Simulation summary

Formula & Symmetry & System & Method & Remark & Result \\
\hline
ordered MoSe1.75Te0.25 & Cm, No. 8 & uniaxially strained by -1% along [001] & r2SCAN+D3(BJ) & - & directional harmonic mean hole mass ⟨1/m_h*⟩⁻¹ 1.032 m₀; total energy per atom referenced to zero strain 1.166 meV atom⁻¹; axial stress under uniaxial loading (tensile positive) -1.690 GPa \\
MoSeTe & P6_3mc, No. 186 & at 2 GPa & rev-vdW-DF2 & - & directional harmonic mean hole mass ⟨1/m_h*⟩⁻¹ 1.065 m₀ \\
TiGeSi2O8 & Immm, No. 71 & biaxial ε_∥ = -2%, (100) plane & LDA & - & directional harmonic mean hole mass ⟨1/m_h*⟩⁻¹ 1.348 m₀ \\
ordered ScTa0.5Nb0.5O4 & P2, No. 3 & strained +4.5% in shear between [010] and [100] & PBE & doubtful & directional harmonic mean hole mass ⟨1/m_h*⟩⁻¹ 3.586 m₀ \\
ScBN2 & R3m, No. 160 & - & PBE & doubtful & directional harmonic mean hole mass ⟨1/m_h*⟩⁻¹ 3.055 m₀ \\
MgZn6O7 & R3m, No. 160 & biaxial ε_∥ = +2%, (0001) plane & PBEsol+D3(BJ) & - & directional harmonic mean hole mass ⟨1/m_h*⟩⁻¹ 0.550 m₀ \\
BaCaHfZrO6 & F-43m & on the lattice of SrCaHfZrO6 & PBEsol & doubtful & directional harmonic mean hole mass ⟨1/m_h*⟩⁻¹ 1.216 m₀ \\
scheelite strontium tungsten oxide & I4_1/a, No. 88 & uniaxially strained by +3.6% along [001] & mBJ & - & directional harmonic mean hole mass ⟨1/m_h*⟩⁻¹ 3.073 m₀ \\
Y3AlIn2N6 & P31m, No. 157 & - & PBE & - & directional harmonic mean hole mass ⟨1/m_h*⟩⁻¹ 2.109 m₀ \\
ordered W0.5Mo0.5SSe & - & 2D sheet, strained +0.75% along both in-plane axes & GFN1-xTB (tight binding) & doubtful & directional harmonic mean hole mass ⟨1/m_h*⟩⁻¹ 1.599 m₀ \\
LaLuSe3 & C2/m, No. 12 & - & r2SCAN & - & directional harmonic mean hole mass ⟨1/m_h*⟩⁻¹ 0.414 m₀ \\
YIn4N5 & I4/m, No. 87 & biaxial ε_∥ = +0.75%, (001) plane & r2SCAN & - & directional harmonic mean hole mass ⟨1/m_h*⟩⁻¹ 0.562 m₀; total energy per atom referenced to zero strain 1.288 meV atom⁻¹; average of the two in-plane principal stresses (tension taken as positive) 2.293 GPa \\
zirconium oxide & P4_2/nmc, No. 137 & uniaxially strained by +1% along [110] & PBEsol & doubtful & directional harmonic mean hole mass ⟨1/m_h*⟩⁻¹ 1.481 m₀ \\
Pb2ZrTiO6 & Pmm2 & - & PBE & doubtful & directional harmonic mean hole mass ⟨1/m_h*⟩⁻¹ 0.534 m₀ \\
Ce2SnPbO6 & R3, No. 146 & - & PBEsol & doubtful & directional harmonic mean hole mass ⟨1/m_h*⟩⁻¹ 1.922 m₀ \\
GaAlSe3 & Cm & - & PBEsol & - & directional harmonic mean hole mass ⟨1/m_h*⟩⁻¹ 0.758 m₀ \\
ordered W0.75Mo0.25S0.5Se1.5 & P3m1, No. 156 & - & PBE+D3(BJ) & - & directional harmonic mean hole mass ⟨1/m_h*⟩⁻¹ 1.007 m₀ \\
ordered Cs0.5Rb0.5F & P4/mmm, No. 123 & - & PBEsol & doubtful & directional harmonic mean hole mass ⟨1/m_h*⟩⁻¹ 1.714 m₀ \\
ordered Sc0.4In0.4Ga0.2N & Imm2, No. 44 & - & PBEsol & - & directional harmonic mean hole mass ⟨1/m_h*⟩⁻¹ 0.480 m₀ \\
germanium oxide & C2/c, No. 15 & - & PBEsol+D3(BJ) & doubtful & directional harmonic mean hole mass ⟨1/m_h*⟩⁻¹ 5.259 m₀ \\
ordered Mo0.25W0.75S1.5Se0.5 & Cm, No. 8 & uniaxial ε_[001] = +1.6%, ε_⊥ = 0 & rev-vdW-DF2 & - & directional harmonic mean hole mass ⟨1/m_h*⟩⁻¹ 0.672 m₀ \\
NaCuRe2O8 & I-4, No. 82 & - & r2SCAN & doubtful & directional harmonic mean hole mass ⟨1/m_h*⟩⁻¹ 5.888 m₀ \\
Sr2PbHf3O9 & P4/mmm, No. 123 & at 4 GPa & PBE & doubtful & directional harmonic mean hole mass ⟨1/m_h*⟩⁻¹ 1.551 m₀ \\
PbMgSSe & R3m, No. 160 & - & LDA & - & directional harmonic mean hole mass ⟨1/m_h*⟩⁻¹ 0.999 m₀ \\